Simulation summary

At the LAK on r2SCAN geometries level, an O atom (bonded to 2 Ga and 1 Zn; 3.12 Å from the defect) at an O vacancy (charge 0; the missing O was bonded to 2 In, 1 Ga and 1 Zn; nearest metals Zn at 1.8 Å, In at 1.9 Å, In at 2.7 Å, Ga at 3.3 Å and Ga at 3.5 Å) in a-InGaZnO4 cooled at a rate of 270 × 10¹² K/s (remark: such values missed their lab check; a learned potential made the glass; includes a lasting rearrangement of the glass) shows a nuclear quadrupole coupling constant C_Q of ¹⁷O of 4.93 MHz.